First-principles data

P42/nmc tetragonal HfO$_{2}$:(Y,H), Y on 6.25% of cation sites, H on 3.12% of anion sites, stress-free, Hf$_{30}$Y$_{2}$O$_{62}$H$_{2}$ SQS supercell, one configuration by HSE06 on r2SCAN+rVV10 geometries (remark: not checked against measurements) → computed energy gap (counting any defect levels) 5.9 eV